DFT results

glassy InGaZnO4, O atom (bonded to 3 In and 1 Ga; 2.63 Å from the defect) at interstitial H (charge -1; as H on metal; nearest metals Ga at 1.6 Å, Ga at 2.6 Å, In at 2.7 Å, Zn at 2.9 Å and Ga at 3.0 Å) / r²SCAN (remark: not checked against measurements; a learned potential made the glass; usually not the lowest form at this charge; without the cell's charged background, about 0.2 eV higher per unit of positive charge; with the core hole its sign may differ) / initial-state O 1s core-level shift (CLS) from the mean O binding energy in the defect-free film: 0.32 eV / initial-state contribution to the O 1s binding energy shift, referenced to the same atom with no defect present: -0.05 eV